DFT results

Calculations on the zirconium aluminum carbide Zr₃AlC (Pm3̄m) (+1% equibiaxial strain in (001)) with N12 yield a density of electronic states g(E) within roughly 0.2 eV on either side of the Fermi level of 0.437 states/eV per atom, an elastic strain energy of 3.407 meV/atom and a half-trace of the in-plane stress tensor (compression negative) of 3.263 GPa.
With DFT-r2SCAN, we obtain for the Pd-Ag-Sn compound PdAg₂Sn₄ (C2/m) a density of electronic states g(E) within roughly 0.2 eV on either side of the Fermi level of 0.345 states/eV per atom.
With DFT-HSE06, we obtain for the Ti-W-Mo-Co compound TiWMoCo (Imm2) ([010] axis strained uniaxially by +1%) a density of electronic states g(E) within roughly 0.2 eV on either side of the Fermi level of 0.567 states/eV per atom, a spin polarization near E_F of 30.29 %, a maximum atom-resolved spin moment of 1.934 μB, an elastic strain energy of 1.168 meV/atom and a uniaxial stress σ (positive in tension) of 2.672 GPa.
With mBEEF, we obtain for Ga₃BN₃P (Cm) a density of electronic states g(E) within roughly 0.2 eV on either side of the Fermi level of 0.014 states/eV per atom.
With DFT (LDA), we obtain for the titanium niobium silicide TiNbSi₄ (F222) a density of electronic states g(E) within roughly 0.2 eV on either side of the Fermi level of 0.264 states/eV per atom.
With MS-PBEl, we obtain for the magnesium platinum boride Mg₂Pt₄B (Cmmm) a density of electronic states g(E) within roughly 0.2 eV on either side of the Fermi level of 0.301 states/eV per atom.
Calculations on Ca2Ni4AgSb3 (P-4m2) with DFT-PBEsol yield a density of electronic states g(E) within roughly 0.2 eV on either side of the Fermi level of 0.522 states/eV per atom.
With DFT-HSE06, we obtain for the La-Y-Mn-Al compound LaYMn₂Al₆ (Fm3̄m) a density of electronic states g(E) within roughly 0.2 eV on either side of the Fermi level of 0.216 states/eV per atom.